Crystal	Space group	System	Method	Work function [eV]
Ta8W7Au6 (0 0 1)	#139	-	r2SCAN	4.96
TiFeCoSi (11-20)	#166	-	r2SCAN	4.41
CaNiGe (0 0 1)	#129	without spin polarization	r2SCAN	2.13
Ta5HgBi2	P4/mmm	(001) surface	r2SCAN	4.32
Hf4ReMnIr2 (01-18)	#166	without spin polarization	r2SCAN	4.49
InIr2O6 (0 1 0)	#65	-	r2SCAN	6.15
VReFeSi (1 1 0)	#216	without spin polarization	r2SCAN	4.74
LaCuSb2 (1 0 3)	#139	-	r2SCAN	4.50
Zr5As3O	P63/mcm	(0001) surface	PBEsol	3.07
Pd2ZnSi (1 1 0)	#225	-	r2SCAN	4.87
Ti4C2O (2 0 1)	#12	-	r2SCAN	3.71
NiPd3Si4 (3 1 -1)	#12	without spin polarization	r2SCAN	4.82
YNi4Ru (2 2 1)	#65	-	r2SCAN	3.96
L12 TiAl3	Pm-3m	(111) surface	r2SCAN	4.42
PrPtGa2 (0 2 1)	#63	-	r2SCAN	3.38
LuMnB2	Pnma	(100) surface	r2SCAN	4.18